First-principles data

HSE06-D3(BJ) on r2SCAN+rVV10 geometries predicts that a bilayer of GaSe-type GaInSe2 (Se-In-Ga-Se from the bottom) on GaSe-type GaInSe2 (Se-Ga-In-Se from the bottom) midway between AbbA BccB and AbbA CaaC stacking (sites lettered from the bottom, anions in capitals) (remark: not checked against measurements; sensitive to the layer spacing, which this method didn't relax) has a total energy relative to the AbbA BccB-stacked bilayer of 22.54 meV per unit cell.

r2SCAN+rVV10 predicts that a bilayer of GaSe-type In2SSe (S-In-In-Se from the bottom) on GaSe-type In2SSe (Se-In-In-S from the bottom) in AbbA AbbA stacking (sites lettered from the bottom, anions in capitals) (remark: not checked against measurements) has a total energy relative to the AbbA BccB-stacked bilayer of 95.12 meV per unit cell and a vdW gap d_vdW (atomic plane to atomic plane) of 3.795 Å.